Calculated properties

* B2 TiRu [Pm-3m], In substituting for Ru, 1 in 16: PBEsol DOS within ~0.4 eV of EF 0.384 states/eV per atom